Calculated properties

Q: What does r2SCAN give for MgHg2WN4 in I-42m?
A: The CBM effective mass is 0.37 m_e.

Task: estimate the PET-OMat-S (machine-learned potential) result for hexagonal YPtP in P6̄m2.
Answer: volume 19 Å^3/atom

Q: What does PBEsol give for cubic ScHfGa₄ in F4̄3m (remark: without LO-TO splitting)?
A: The highest-frequency Γ mode without LO–TO splitting is 310 cm-1.

Task: estimate the optB88-vdW result for tetragonal copper(II) hexafluorotitanate in I4/m.
Answer: magnetization M 0.1 μ_B/atom